We ran rev-vdW-DF2 on the dissociation of adsorbed CCHCH$_2$CHCCH$_2$CH$_2$CHO into adsorbed CCHCH$_2$CCCH$_2$CH$_2$CHO and H on Ru(0001) (remark: this method missed its lab check) and found that its barrier height from the adsorbed reactant to the transition state is 0.12 eV. When the reaction cyclo[CH(O)CH2CH2CHCHCH]* → chd* + O* on Mo(110) (chd: 1,3-cyclohexadiene) is calculated with RPBE//rev-vdW-DF2, the barrier height from the adsorbed reactant to the transition state is 0.34 eV. When the reaction RhO(EtCp)* → Rh(EtCp)* + O* on Rh(111) is calculated with rev-vdW-DF2 (remark: this method missed its lab check), the barrier height from the adsorbed reactant to the transition state is 0.14 eV.